Computed values

insertion Al(CH₃) + H₃Si–SiH₃ → H₃Si–Al(CH₃)–SiH₃ by ωB97M-V (PySCF) => insertion barrier 89.86 kJ/mol, reaction energy -100.18 kJ/mol, singlet-triplet gap of the attacker 222.65 kJ/mol
a-Ti₀.₅₀Si₀.₅₀/Si interface model 14 with Ga_Si in plane 3 (site 4, 4 Si in the first shell) by r2SCAN (VASP, relaxed) => segregation energy from the bulk -0.881 eV, shift of the electron barrier 0.297 eV, volume added by the dopant 1.14 Å³
insertion CCl₂ + H₃Si–SiH₃ → H₃Si–CCl₂–SiH₃ by OrbMol (a learned potential, on PBE0 structures) => insertion barrier 13.59 kJ/mol, reaction energy -310.43 kJ/mol, singlet-triplet gap of the attacker 85.03 kJ/mol
oxygen on Ti(0001) by PET-MAD (a learned potential, free layers: 4, layers: 8) => O adsorption energy at 1/4 ML -7.17 eV, O adsorption energy from 1/4 to 1/2 ML -7.09 eV, O adsorption energy from 1/2 to 1 ML -6.33 eV, upright O vibration at 1/4 ML 492 cm⁻¹
carbon diffusion step along Si⁰–Si¹⁺–O in SiO₂/Si(111) interface model A (entry 40, d(Si–Si) = 2.33 Å, ∠Si–O–Si = 140°) at strain ε = -6.0% by PET-MAD (a learned potential) => energy change in the hop 2.85 eV, migration barrier 3.50 eV
Be hop via O–Si⁴⁺–O in a-SiO₂ (model A, site 80, θ(Si–O–Si) = 138°, 171°, strain ε = -4.0%) by PET-MAD (a learned potential) => formation energy relative to the atom in crystalline Si 0.879 eV, energy change in the hop 0.145 eV
Σ = 5 (310) molybdenum grain boundary with sulfur segregated to the tight substitutional site by r2SCAN (our DFT code, on a learned potential's structure) => specific resistance 1.334 fΩ m²
oxygen on Be(0001) at -3.9% strain by BEEF-vdW (Quantum ESPRESSO, free layers: 2, k points: 12, layers: 4) => O adsorption energy at 1/4 ML -3.63 eV, O adsorption energy from 1/4 to 1/2 ML -2.82 eV, O adsorption energy from 1/2 to 1 ML 0.203 eV, change in work function at 1/4 ML 0.49 eV, upright O vibration at 1/4 ML 530 cm⁻¹